Hf3Si2 (P4/mbm), (100) surface, 10.5 Å film by HSE06 hybrid DFT -> calculated energy gap 0.00 eV
SrMg2Rh2 (P4/mbm), (1 0 0) face, t_film = 7.8 Å by PET-MAD-S 1.6 (machine-learned potential) -> E_surf 1.28 J m⁻²
Lu2Te3 (R-3), neutral tellurium-site vacancy (VTe), cell size N_atoms = 30 by HSE06 hybrid DFT -> calculated widest gap in the density of states around EF 0.851 eV, calculated highest occupied to lowest unoccupied eigenvalue gap 0.621 eV
Zr4CuGa (P4/mcc) by r2SCAN meta-GGA -> E_f -0.31 eV per atom